Simulation summary

We ran r²SCAN on Pb2Ge2STe3 [R3m] and found that its CBM effective mass is 0.22 m_e.